Computed values

We ran B3LYP-D4/C-PCM with 12 explicit outer waters on [GaCl₂(OH)(H₂O)₂](aq) (TBP geometry, singlet) and found that its ⟨d(Ga–Cl)⟩ is 2.245 Å, its d_avg(Ga–OH) is 1.865 Å, its mean gallium–oxygen distance for inner-sphere water ligands is 2.080 Å, its total number of HBs donated to the outer solvating waters is 5 and its nHB accepted from outer-shell waters is 3.